At the r²SCAN+rVV10 level, Mg in place of Hf at the 180° domain wall on (100) in polar orthorhombic (Pca21) HfO2 (with the tetragonal pattern reversed and the polar layers in register, charge -2, defect at (0, 0, 0) of the non-polar parent's cell, one defect per 51 Å² of wall) shows a shortest bond distance around Mg at the energetically preferred domain-wall site of 2.03 Å, a net Bader charge of Mg at its preferred position at the wall of 1.77 e, a minimum bond length at Mg in the domain where the defect is lowest in energy of 2.05 Å and a Bader partial charge of the magnesium atom in its preferred domain of 1.78 e.